DFT results

We ran HISS on a fluorine-for-oxygen substitution (F_O) in HfO4Zr [Pc] (O site, 1 Hf + 2 Zr neighbours at a mean 2.11 Å, net moment 1 μB at charge 0 and 0 μB at charge -1) (remark: from an extrapolated curve; such values missed their lab check) and found that its relaxation energy in charge state -1, from the equilibrium geometry of charge state 0 is 1.12 eV and its Huang–Rhys factor in charge state -1, starting from the geometry of charge state 0 is 33.
When a magnesium-for-silicon substitution complexed with a fluorine-for-oxygen substitution (Mg_Si–F_O) in alpha-quartz O2Si (μ_tot(q = 0) = 1 μB, μ_tot(q = -1) = 0 μB) is calculated with HISS (remark: such values missed their lab check), the relaxation energy in charge state 0, from the equilibrium geometry of charge state -1 is 1.40 eV, the Huang–Rhys factor in charge state 0, starting from the geometry of charge state -1 is 31, the effective phonon frequency ħΩ for charge state 0 in the 0/-1 configuration coordinate diagram is 38 meV, the relaxation energy in charge state -1, from the equilibrium geometry of charge state 0 is 1.67 eV, the Huang–Rhys factor in charge state -1, starting from the geometry of charge state 0 is 31 and the effective phonon frequency ħΩ for charge state -1 in the 0/-1 configuration coordinate diagram is 47 meV.
We ran DFT-r2SCAN on a silicon vacancy complexed with a carbon antisite on the silicon site (V_Si–C_Si) in 4H-CSi (both defect sites at hexagonal (h) Si positions, net magnetization 1 μB in charge state +1 and 0 μB in charge state 0) (remark: the same atoms are lower as another defect; may be a broken-symmetry spin state; the spin is unsure; from an extrapolated curve; such values missed their lab check) and found that its relaxation energy in charge state +1, from the equilibrium geometry of charge state 0 is 0.25 eV and its Huang–Rhys factor in charge state +1, starting from the geometry of charge state 0 is 5.2.
We ran DFT-HSE06 on Re on Al's site in α-Al2O3 [R-3c] (net spin 2 μB at charge 0 and 1 μB at charge -1) (remark: such values missed their lab check) and found that its relaxation energy in charge state 0, from the equilibrium geometry of charge state -1 is 1.16 eV, its Huang–Rhys factor in charge state 0, starting from the geometry of charge state -1 is 16, its effective phonon frequency ħΩ for charge state 0 in the 0/-1 configuration coordinate diagram is 62 meV, its relaxation energy in charge state -1, from the equilibrium geometry of charge state 0 is 1.08 eV, its Huang–Rhys factor in charge state -1, starting from the geometry of charge state 0 is 15 and its effective phonon frequency ħΩ for charge state -1 in the 0/-1 configuration coordinate diagram is 59 meV.